Calculated properties

Calculations on VTi2O4 (No. 95) with r2SCAN+U yield a magnetic moment per atom of 0.00 Bohr magnetons per atom.
With r2SCAN+rVV10, we obtain for In16Nb15WO48 (P1) (remark: the magnetic order is undecided) a magnetic moment per atom of 0.01 Bohr magnetons per atom.
With r2SCAN+rVV10, we obtain for Zr2NiTe4 (No. 164) (remark: the magnetic order is undecided) a magnetic moment per atom of 0.01 Bohr magnetons per atom.
Calculations on MnCuLiCl4 (No. 74) with r2SCAN+U+rVV10 yield a magnetic moment per atom of 0.00 Bohr magnetons per atom.
With r2SCAN+rVV10, we obtain for MgCa3Se4 (No. 65) a magnetic moment per atom of 0.00 Bohr magnetons per atom.
With DFT-HSE06, we obtain for HfCuKS3 (No. 63) a magnetic moment per atom of 0.00 Bohr magnetons per atom.
Calculations on inverse spinel Ga2CuO4 (No. 74) with r2SCAN+U yield a magnetic moment per atom of 0.00 Bohr magnetons per atom.
Calculations on DyKS2 (No. 194) with DFT-r2SCAN (remark: 4f moments left out) yield a magnetic moment per atom of 0.00 Bohr magnetons per atom.
Calculations on Al4Ir3Mn (No. 47) with DFT-r2SCAN yield a magnetic moment per atom of 0.35 Bohr magnetons per atom.
With DFT-r2SCAN, we obtain for jervisite (ScNaSi2O6) a magnetic moment per atom of 0.00 Bohr magnetons per atom.
Calculations on V3Mn2Ru (P4/mmm) with DFT-r2SCAN yield a magnetic moment per atom of 0.01 Bohr magnetons per atom.
Calculations on Al2InPd8 (No. 12) with DFT-r2SCAN yield a magnetic moment per atom of 0.00 Bohr magnetons per atom.
Calculations on Pb2GeTe2Se2 (No. 11) with r2SCAN+rVV10 yield a magnetic moment per atom of 0.00 Bohr magnetons per atom.
Calculations on NiNbGe (No. 62) with DFT-PBEsol yield a magnetic moment per atom of 0.00 Bohr magnetons per atom.
With DFT-r2SCAN, we obtain for Nd3IO7 (C2221) (remark: 4f moments left out) a magnetic moment per atom of 0.00 Bohr magnetons per atom.
Calculations on Al6MnTa6 (No. 166) with DFT-r2SCAN yield a magnetic moment per atom of 0.00 Bohr magnetons per atom.